{"formula": "reduced-density amorphous InGaZnO4 (ρ = 5.24 g cm⁻³)", "case": "O atom (neighbours Zn at 1.94 Å (which has 4 O), Ga at 1.95 Å (5 O), Zn at 2.04 Å (4 O), In at 2.17 Å (5 O)), defect-free, quenched sample 2, 1 eV broadening, energy scale calibrated to ZnO's measured peak", "xc": "LAK with a full core hole on r2SCAN geometries", "remark": "such values missed their lab check; a learned potential made the glass", "O K-edge XANES onset energy at σ = 0.25 Mb [eV]": 532.23, "spectral centroid Ec of the oxygen K-edge absorption in the range 528 to 548 eV [eV]": 538.66, "location of the 1st of 2 maxima in the O K-edge absorption cross-section [eV]": 534.7, "energy of the 2nd of 2 peaks in the O K-edge XANES [eV]": 538.1}